Computed values

tetragonal CaBiSe₂F (P4/nmm, no. 129) by SevenNet-l3i5 (machine-learned potential) (remark: without LO-TO splitting) -> top zone-centre optical mode 311 cm-1
V2MoSi2 (P4/mbm) by HSE06 (remark: without LO-TO splitting) -> top zone-centre optical mode 517 cm-1
Ti2Co3Mg2 (R3m) by SevenNet-l3i5 (machine-learned potential) (remark: without LO-TO splitting) -> top zone-centre optical mode 343 cm-1
monoclinic Hf₂Mo (C2/m, no. 12) by SevenNet-l3i5 (machine-learned potential) (remark: doubtful: it relaxed to a cell whose proportions differ from the given one's by over 8%; without LO-TO splitting) -> top zone-centre optical mode 242 cm-1
Mo2CdC (R3m) by PET-OMAD-S (machine-learned potential) (remark: without LO-TO splitting) -> top zone-centre optical mode 629 cm-1
rhombohedral Ba₃MnO₄ (R3̄c, no. 167) by PET-OMat-S (machine-learned potential) (remark: without LO-TO splitting) -> top zone-centre optical mode 502 cm-1
trigonal Sr₂SI₂ (P3̄m1, no. 164) by rev-vdW-DF2 (remark: without LO-TO splitting) -> top zone-centre optical mode 216 cm-1
Zr2InGe (P4/mmm) by PET-OMat-S (machine-learned potential) (remark: without LO-TO splitting) -> top zone-centre optical mode 220 cm-1
rhombohedral Sr₂BiI (R3̄m, no. 166) by MACE-MPA-0 (machine-learned potential) (remark: without LO-TO splitting) -> top zone-centre optical mode 108 cm-1
orthorhombic Cu₃In₂Sn (Amm2, no. 38) by SevenNet-0 (machine-learned potential) (remark: without LO-TO splitting) -> top zone-centre optical mode 172 cm-1
tetragonal GaAl₄N₂As₃ (I4̄m2, no. 119) by SG4 (remark: without LO-TO splitting) -> top zone-centre optical mode 513 cm-1
rhombohedral ordered SnS₀.₂₅Te₀.₇₅ (R3m, no. 160) by MACE-MPA-0 (machine-learned potential) (remark: without LO-TO splitting) -> top zone-centre optical mode 180 cm-1
monoclinic CaTiAs₂O₈ (C2/m, no. 12) by MACE-MPA-0 (machine-learned potential) (remark: without LO-TO splitting) -> top zone-centre optical mode 892 cm-1
rhombohedral HgInPSe (R3m, no. 160) by GGA-PBEsol (remark: without LO-TO splitting) -> top zone-centre optical mode 300 cm-1
tetragonal Ba₂GaNbO₆ (P4/mmm, no. 123), -2.4% strain along [100], no Poisson relaxation by HSE06 (remark: without LO-TO splitting) -> top zone-centre optical mode 711 cm-1
trigonal Ni₂CuAl₃ (P3m1, no. 156) by EAM (force field) (remark: doubtful: it relaxed to a cell whose proportions differ from the given one's by over 8%; without LO-TO splitting) -> top zone-centre optical mode 298 cm-1